DFT results

crystal, space group, system, functional, remark, result
ordered Na0.5Li0.5SnN, Pmc21, (011) slab, r2SCAN+rVV10, may be polar, surface energy γ 0.9 J/m2
KGd(CO3)2, C2/c, -, "PBEsol, at the excited state's structure", -, Ce³⁺ 5d level depth below the CBM 0.58 eV